Computed values

When Y<sub>2</sub>AsPO<sub>8</sub> (I-4m2, no. 119) is calculated with rSCAN (remark: doubtful: it includes the strain energy of another functional's geometry), the ΔH<sub>mix</sub> relative to YAsO<sub>4</sub> (I41/amd) and YPO<sub>4</sub> (I41/amd) is 5.748 meV/atom.